First-principles data

r2SCAN gives the Al_Y-N_O associate in bixbyite O3Y2 (q = +3, 6-fold coordinated Y site, host Y–O bond lengths 2.25–2.33 Å) (remark: such values missed their lab check, which had only other elements) an Y 3d XPS binding energy shift from the pristine host (initial-state approximation, one atom 4.4 Å away from the defect center) of 0.81 eV.